- β-Si3N4, C_Si-H_i pair, charge state -3: r²SCAN (remark: such values missed their lab check) initial-state N 1s core-level binding energy shift relative to the pristine crystal for an atom 3.2 Å from the defect center -1.60 eV, initial-state N 1s core-level binding energy shift relative to the pristine crystal for an atom 3.4 Å from the defect center -1.31 eV, initial-state N 1s BE shift vs. pristine bulk (one atom at 4.1 Å from the defect center, lower-valued of 2 distinct environments there) -2.23 eV, initial-state N 1s core-level binding energy shift relative to the pristine crystal for an atom 4.1 Å from the defect center (higher value of 2 inequivalent site types at that distance) -2.03 eV
- wurtzite GaN, Si_Ga-V_Ga pair, charge state -2: r²SCAN (remark: such values missed their lab check) initial-state N 1s core-level binding energy shift relative to the pristine crystal for an atom 1.2 Å from the defect center -1.79 eV, mean initial-state N 1s binding energy shift of 2 atoms at 2.4 Å from the defect centre, relative to the pristine crystal -0.29 eV, initial-state N 1s BE shift vs. pristine bulk (one atom at 2.7 Å from the defect center, lower-valued of 2 distinct environments there) -2.25 eV, initial-state N 1s core-level binding energy shift relative to the pristine crystal for an atom 2.7 Å from the defect center (higher value of 2 inequivalent site types at that distance) -2.18 eV, initial-state N 1s core-level binding energy shift relative to the pristine crystal for an atom 3.3 Å from the defect center -0.28 eV, initial-state N 1s core-level binding energy shift relative to the pristine crystal for an atom 3.5 Å from the defect center -2.24 eV